Computed values

Hf5C4O (Immm)
functional: hybrid DFT (HSE06)
calculated band gap: 0.00 eV